The band of the Hf-O stretch of OH bonded to Hf (mixed with the motion of the slab's own bonds; one mode per cell) at the reacting site before the step O-H* + ZnEt2 → O-ZnEt* + C2H6 on hydroxylated (-111) surface of monoclinic HfO$_2$ with 2.3 terminal OH/nm² and 2.3 bridging OH/nm² (cell area 1.3 nm²) was studied in DFT-PBEsol, where its mean internuclear distance r of the bonds taking part in the stretch equals 2.049 angstrom.